compound	space group	system	functional	remark	result
C40 CrSi2	P6222, #180	(0001) slab, t_film = 4.2 Å	PBEsol	-	surface energy per unit area 2.15 J m-2
ZrO2	-	(100)-oriented slab, film thickness ~8 Å	HSE06@PBE	-	electron affinity χ 3.05 eV
TaW3Ge4Si4	Cm	-	MACE-MPA-0 (machine-learned potential)	-	S-wave velocity of the polycrystalline material 3.657 km/s; Debye temperature Θ_D from the average sound velocity 492.9 K
PtAu	P4/mmm	-	PET-MAD-S 1.6 (machine-learned potential)	-	Debye temperature Θ_D from the average sound velocity 179.6 K
TaNbO5	P21/m	neutral Ta-on-Nb antisite, 28-atom cell, from the pure elements	MACE-MPA-0 (machine-learned potential)	doubtful	formation energy E_f -1.14 eV
SrCuP	P63/mmc	neutral Cu-on-P antisite, 24-atom cell	r²SCAN	-	mean outward NN displacement Δr around the defect 0.135 Å; maximum atomic displacement in the host lattice 0.135 Å
Sn3Ge2Si	P3m1, #156	substitutional As impurity at the Sn site (next to 3 Ge and 1 Sn), sublattice concentration 1/12	PET-MAD-S 1.6 (machine-learned potential)	-	substitution energy 0.41 eV
NaZnSb	P4/nmm, #129	(1 0 0) slab, t_film = 11.0 Å	PET-OMat-S (machine-learned potential)	-	surface energy per unit area 0.31 J m-2
MgZnO2	R-3m	(10-10) surface, 3.5 Å film	PBE+D3	doubtful: it includes the strain energy of another functional's geometry	surface energy per unit area 1.80 J m-2
Ag	-	(0001) film, about 7 Å thick, with In for the outermost Ag	PBEsol	-	vacuum work function 3.74 eV
GaS	-	substitutional Pb impurity at the Ga site in a sheet, sublattice concentration 1/18	r²SCAN	doubtful	ionization potential 4.81 eV
TaP2	C2/m, #12	(1 0 0) slab, t_film = 15.4 Å	PET-OMat-S+D3(BJ) (machine-learned potential)	-	surface energy per unit area 2.74 J m-2
Al4SbP3	P-43m, #215	-	PET-OMAD-S (machine-learned potential)	-	maximum zone-centre vibrational frequency of the computational cell 402.9 cm^-1; AlSb–AlP mixing energy (F-43m endmembers as reference) 49.99 meV atom⁻¹
Ga4Te2SeS	-	isolated sheet	PBEsol	doubtful	ionization potential 5.55 eV
BiSbTe3	R3m, #160	isolated sheet, thickness of 2 layers	HSE06	-	theoretical E_g 0.70 eV
TiNb2CN2	Imm2, #44	(0 1 0) slab, t_film = 8.7 Å	LDA	-	N(E) within ~0.2 eV of E_F 0.473 states/eV per atom